Simulation summary

Within transition-state theory on optB88-vdW//r2SCAN+rVV10, the reaction MoO2Cl2 → MoOCl2* + O* at a full inhibitor layer of butylphosphonic acid (bound by BuPO3H2 → PC4H10O3* + ½ H2; 5.7 per nm²) on clean (0001) facet of Ru (1.57 nm² cell, gas at 10 Pa) (remark: not checked against measurements; a higher saddle may lie on the way; an inhibitor lifts off the surface, over an unknown barrier; from a constrained structure, not a true saddle; includes a rearrangement of the surface; other bonds change too; the adsorbed precursor is ionized, so this holds only at about one per cell; the inhibitors move aside, over an unknown barrier; the product can fall back, so it assumes a further step that takes 1 s; the reference layer relaxed to a lower form; the top may be a constrained point on the way into the layer; with estimated vibrations) is found to have a log10 of the net turnover frequency in s⁻¹ at 250 °C, neglecting competing reactions of -11.2.